DFT results

When Hg substituting for Al (site 1 of 4) in Al4HfZrC5 [Cm] (1 in 12) is calculated with PBE, the substitutional energy is 5.31 eV.